First-principles data

When As at the Se position in monoclinic GeIrSe in P2₁, No. 4 (2a site at x = 0.15, y = 0.75, z = 0.62, growth conditions giving the lowest defect formation energy) is calculated with r2SCAN with HSE06 band edges, the formation energy with the Fermi level at midgap is 0.59 eV. When N on O's site in Nb2MoO8 in P1 (site 1a at 0.24 0.58 0.63, in the growth that favours it most) is calculated with r2SCAN with HSE06 band edges (remark: further charges may be stable), the formation energy with the Fermi level at midgap is 4.23 eV. When P at the Si position in K2NiF4-type Ca₂SiO₄ in I4/mmm, No. 139 (under the most favorable growth conditions for the defect) is calculated with r2SCAN with HSE06 band edges (remark: further charges may be stable), the formation energy with the Fermi level at midgap is 2.04 eV. When Zr at the Sc position in monoclinic Sr₂BiScO₆ in P2₁/c, No. 14 (under the most favorable growth conditions for the defect) is calculated with r2SCAN with HSE06 band edges, the formation energy with the Fermi level at midgap is -0.25 eV.